Computed values

crystal  symmetry  system  theory  remark  result
Mo1 O6 W1  P4mm  -  RPBE  doubtful: it relaxed to a cell whose proportions differ from the given one's by over 8%  ΔH_f -1.97 eV atom⁻¹
(110) zinc-blende SiGe surface  -  9.8-Å-thick slab passivated with hydrogen  r2SCAN  -  electron affinity 3.35 eV